monoclinic BiSbSSeTe [C2/m] by SevenNet-0 (machine-learned potential) (remark: doubtful: it includes the strain energy of another functional's geometry) → mixing energy relative to Sb₂SSeTe and Bi₂SSeTe in the C2/m structure -4.112 meV per atom